Within r2SCAN on HSE06 geometries, the $\mathrm{Fe_{Ga}}$–$\mathrm{Si_{Ga}}$ center in beta-Ga$_2$O$_3$ (charge +1, spin 5/2, on the Ga site with 4 O at a mean 1.84 Å and the Ga site with 6 O at a mean 2.00 Å, about Cs symmetry, nucleus: O with 3 Ga at 1.87 to 2.09 Å and 1 Fe at 2.12 Å, 2.12 Å from the atom with the most spin, mean of 2 alike) is found to have a ¹⁷O C$_Q$ of -2.45 MHz and a Voronoi spin population of the atom of 0.080 electrons.